Computed values

With r²SCAN, we obtain for the (111) surface of vacancy-ordered double perovskite dicesium tin hexaiodide (7.0 Å film) an electron affinity of 5.09 eV.